Computed values

Within r²SCAN, Sc3PS2 (#71) is found to have a ⟨q_Bader⟩(Sc) of 1.67 e, a ⟨q_Bader⟩(P) of -1.93 e and a ⟨q_Bader⟩(S) of -1.54 e.
Y2Fe2RhIr2B4 (#69) was studied in r²SCAN, where its absorptive part of the interband relative permittivity at 0.5 eV equals 45, its absorptive part of the interband relative permittivity at 0.75 eV equals 30, its absorptive part of the interband relative permittivity at 1 eV equals 22, its absorptive part of the interband relative permittivity at 1.25 eV equals 24, its absorptive part of the interband relative permittivity at 1.5 eV equals 24 and its absorptive part of the interband relative permittivity at 2 eV equals 17.
ordered Sc3Ga0.25Al0.75 (#123) was studied in r²SCAN, where its magnetic polarization J equals 0.24 T and its spin polarization at the Fermi level equals 59 %.
Ca2Ni3PtSb4 (P-4m2) was studied in r²SCAN, where its spectral width of the hyperbolic regime equals 0.00 eV and its average interband ε₂ between 800 and 2500 nm equals 32.
NaCl-type NdS was studied in r²SCAN, where its average Bader volume of Nd equals 20.3 Å^3 and its average Bader volume of S equals 27.4 Å^3.
MgCu4Sb2 (#136) was studied in r²SCAN, where its unscreened free-carrier plasma energy ħω_p equals 3.72 eV, its smallest eigenvalue of the unscreened plasma frequency tensor equals 3.07 eV, its lowest volume plasmon energy E_p equals 15.09 eV, its percentage of solar radiation absorbed by an opaque slab equals 43 %, its visible light transmittance of a 10 nm film equals 18 % and its spectral width of the hyperbolic regime equals 0.00 eV.
Sr2PtH6 (Cmce) was studied in r²SCAN, where its electron m* (∥ c) equals 0.21 mₑ, its effective electron mass in the b direction equals 0.25 mₑ and its effective electron mass in the a direction equals 1.1 mₑ.
HoErO2Se (#11) was studied in r²SCAN, where its E_f equals -3.48 eV per atom.
Within r²SCAN, SmZn2Al2 (#139) is found to have a 450 nm reflectance of 59 %, a 550 nm reflectance of 55 %, a 633 nm reflectance of 57 % and a 650 nm reflectance of 57 %.
RbCa(CO3)F (#189) was studied in r²SCAN, where its hole eff. mass (ab plane) equals 4.4 mₑ.
YNi2Ge (#166) was studied in r²SCAN, where its absorptive part of the interband relative permittivity at 0.5 eV equals 52, its absorptive part of the interband relative permittivity at 0.75 eV equals 24, its absorptive part of the interband relative permittivity at 1 eV equals 12, its absorptive part of the interband relative permittivity at 1.25 eV equals 11, its absorptive part of the interband relative permittivity at 1.5 eV equals 15 and its absorptive part of the interband relative permittivity at 2 eV equals 13.
Na2TlPuO6 (#14) was studied in r²SCAN, where its valence-band separation E_v1 − E_v2 within the VBM spin channel equals 0.00 eV.
Within r²SCAN, BaLa4Cu5O12 (#83) is found to have a net magnetization of 0.00 μB per atom.
Within r²SCAN+rVV10 shifted to the HSE06 gap, Cs2BeSe2 (#65) is found to have a direct absorption onset at α = 1 μm⁻¹ of 4.22 eV, a calculated blueshift of the absorption onset from the bandgap of 0.55 eV, a direct absorption onset at α = 10 μm⁻¹ of 4.46 eV, a direct absorption coefficient at 589 nm of 0.00 per μm and a photovoltaic efficiency limit of a 0.5 μm film from direct optical transitions of 0.0 %.
Ba6Sb2AsN (P21/c) was studied in r²SCAN+rVV10, where its principal EFG component V_zz at the Sb site equals -4.18 ×10²¹ V/m², its (V_xx − V_yy)/V_zz at the Sb site equals 0.68, its magnitude of C_Q(Sb) equals 54.9 MHz, its position of the highest-frequency peak in the antimony NQR spectrum equals 15.3 MHz, its principal EFG component V_zz at the As site equals 3.01 ×10²¹ V/m² and its (V_xx − V_yy)/V_zz at the As site equals 0.56.
Within r²SCAN, Hf2AuAl (P4/mmm) is found to have a resistivity × MFP, worst axis of 20.8 ×10⁻¹⁶ Ω m².